Calculated properties

With r²SCAN, we obtain for Ca3Rh2Sn7 in Cmmm an ε_2^inter(3 eV) of 14 and an ε_2^inter(5 eV) of 6.2.